Calculated properties

TiN on nitride planes Al·Al·Al·Al·Al·Al·Al·Al on GaN at +0% strain, In in channel plane 6 / LDA (remark: planes in order from the GaN) / two-dimensional carrier density n_2D 18.4 10¹²/cm² / mean barrier height ⟨Φ_B⟩ 1.83 eV / smallest buckling amplitude among the nitride planes 0.55 Å / depth of the confined electron gas 11.5 Å / subband splitting ΔE 0.698 eV